Calculated properties

Crystal  Symmetry  Case  Theory  Remark  Result
W3Mo2Ge2Si8  C2/m  -  DFT (LDA)  doubtful: it includes the strain energy of another functional's geometry  ΔE_f -0.39 eV atom⁻¹
NpNi₂Si₂  I4/mmm  neutral missing Ni atom, 40-site supercell, all Δμ = 0 relative to the elemental phases  SevenNet-l3i5 (machine-learned potential)  -  energy of formation 0.69 eV
CaMnF₆  R-3  -  DSH  -  calculated widest DOS gap near the Fermi level E_F 9.170 eV; calculated E_gap (HOMO-LUMO) 9.170 eV; largest local magnetic moment (spin contribution) 2.823 μB
Ta₇Nb₅Cr₄  P-43m  -  PET-OMat-S (machine-learned potential)  -  transverse wave speed c_T in a polycrystalline solid 1.527 km s⁻¹; θ_D from elastic constants 202.4 K
HfTi4C5  R-3m  neutral C vacancy (site 3 of 3), 40-atom cell, from the pure elements  DFT-r2SCAN  -  energy of formation 1.20 eV
Y5SbBi4  I4/m  -  MACE-MPA-0 (machine-learned potential)  -  lowest q = 0 optical phonon frequency ν_opt (minus sign if imaginary) 49.65 cm⁻¹
K₂Ir₂Te₃Se  Cm  -  DFT-r2SCAN  doubtful  CBM effective mass 0.30 m₀
In₂Se₅  I4/m  neutral missing In atom, calculated in a cell of 28 atoms  DFT-r2SCAN  -  average nearest-neighbor outward relaxation at the defect site 0.085 Å; largest displacement magnitude among host-lattice atoms 0.302 Å
WC-type NbN  P-6m2  substitutional Sb on the Nb site, sublattice concentration 1/18  DFT-r2SCAN  -  density of states N(E) averaged over approximately E_F ± 0.4 eV 0.081 states/eV per atom
NbVInC  P-3m1  -  DFT-HSE06  -  density of states N(E) averaged over approximately E_F ± 0.4 eV 0.406 states/eV per atom
Pb5S3SeTe  Imm2  neutral Se interstitial, 30-atom cell, from the pure elements  DFT-PBEsol  -  energy of formation 1.16 eV
Mg₄BC  P3m1  -  rSCAN  -  calculated band gap 0.00 eV
MoIrAl(001) surface  Imma  film 11.2 angstroms in thickness  DFT-PBEsol  -  work function φ 5.04 eV
Mg₃La₄  Cmmm  substitutional Al on the Mg site, sublattice concentration 1/12  DFT-HSE06  -  density of states N(E) averaged over approximately E_F ± 0.4 eV 1.088 states/eV per atom
Ga₂BAs₂Sb(100) surface  Imm2  film 9.7 angstroms in thickness  DFT-r2SCAN  -  VBM depth below vacuum 5.26 eV
Co₂Pd₃Ni  P3m1  -  DFT-PBEsol  -  lowest q = 0 optical phonon frequency ν_opt (minus sign if imaginary) 51.14 cm⁻¹